Simulation summary

With r2SCAN meta-GGA, we obtain for In2 O5 Sn1 in Cmcm an In 5p orbital occupancy per atom of 0.7, a centre of gravity of the occupied In 5p states with respect to the top of the valence band of -2.69 eV, an O 2p orbital occupancy per atom of 5.0 and a centre of gravity of the occupied O 2p states with respect to the top of the valence band of -1.91 eV.

Calculations on Ga4 Ir2 La3 in C2/m with r2SCAN meta-GGA yield a Ga 4s orbital occupancy per atom of 1.2, an occupied Ga 4s band center relative to the Fermi level of -6.54 eV, a Ga 4p orbital occupancy per atom of 2.1 and an occupied Ga 4p band center relative to the Fermi level of -2.47 eV.

With r2SCAN meta-GGA, we obtain for Rh2 Sc6 Sn1 in Immm a Sn 5p orbital occupancy per atom of 3.4 and an occupied Sn 5p band center relative to the Fermi level of -2.68 eV.

With r2SCAN+rVV10, we obtain for Bi3 P1 in R3m a Bi 6s orbital occupancy per atom of 1.9, an occupied Bi 6s band center relative to the Fermi level of -10.92 eV, a Bi 6p orbital occupancy per atom of 3.0, an occupied Bi 6p band center relative to the Fermi level of -2.95 eV, a P 3p orbital occupancy per atom of 3.6 and an occupied P 3p band center relative to the Fermi level of -3.05 eV.

With r2SCAN+U, we obtain for CoAm2O4 in P-1 an O 2p orbital occupancy per atom of 4.9 and an occupied O 2p band center relative to the Fermi level of -4.19 eV.

Calculations on Ba1 Ca1 Sn1 Zn1 in F-43m with r2SCAN meta-GGA yield a Ba 5p orbital occupancy per atom of 6.0, a centre of gravity of the occupied Ba 5p states with respect to the top of the valence band of -13.78 eV, a Zn 3d orbital occupancy per atom of 10, a centre of gravity of the occupied Zn 3d states with respect to the top of the valence band of -7.41 eV, a Sn 5s orbital occupancy per atom of 1.7 and a centre of gravity of the occupied Sn 5s states with respect to the top of the valence band of -6.77 eV.

With r2SCAN meta-GGA, we obtain for Ni4 Rh1 Zn5 in P4/mmm a Ni 3d orbital occupancy per atom of 9.1, an occupied Ni 3d band center relative to the Fermi level of -1.76 eV, a Rh 4d orbital occupancy per atom of 8.8, an occupied Rh 4d band center relative to the Fermi level of -2.21 eV, a Zn 3d orbital occupancy per atom of 10 and an occupied Zn 3d band center relative to the Fermi level of -7.30 eV.

With r2SCAN meta-GGA, we obtain for Nb3 O24 P6 Ru1 in R3 a Ru 4d orbital occupancy per atom of 6.1, a centre of gravity of the occupied Ru 4d states with respect to the top of the valence band of -2.36 eV, a Nb 4d orbital occupancy per atom of 2.5, a centre of gravity of the occupied Nb 4d states with respect to the top of the valence band of -7.15 eV, a P 3p orbital occupancy per atom of 1.0 and a centre of gravity of the occupied P 3p states with respect to the top of the valence band of -7.73 eV.

Calculations on Ba3 Bi2 F1 in Cmcm with r2SCAN+rVV10 yield a Ba 5p orbital occupancy per atom of 6.0, an occupied Ba 5p band center relative to the Fermi level of -13.75 eV, a Bi 6s orbital occupancy per atom of 1.9, an occupied Bi 6s band center relative to the Fermi level of -9.76 eV, a Bi 6p orbital occupancy per atom of 4.6 and an occupied Bi 6p band center relative to the Fermi level of -1.20 eV.

With r2SCAN+rVV10, we obtain for C10H11BrN4 in P-1 a Br 4p orbital occupancy per atom of 5.1 and a centre of gravity of the occupied Br 4p states with respect to the top of the valence band of -1.72 eV.

Calculations on ordered Hf0.5Zr0.5C in R-3m with r2SCAN meta-GGA yield a Hf 5d orbital occupancy per atom of 2.7, a Zr 4d orbital occupancy per atom of 2.7, a C 2p orbital occupancy per atom of 3.3 and an occupied C 2p band center relative to the Fermi level of -2.70 eV.

With r2SCAN+rVV10, we obtain for K2 S1 Se1 Sn1 in P2_1/m a K 3p orbital occupancy per atom of 6.0, a centre of gravity of the occupied K 3p states with respect to the top of the valence band of -13.63 eV, a Sn 5s orbital occupancy per atom of 1.6, a centre of gravity of the occupied Sn 5s states with respect to the top of the valence band of -5.94 eV, a Sn 5p orbital occupancy per atom of 2.2 and a Se 4p orbital occupancy per atom of 4.7.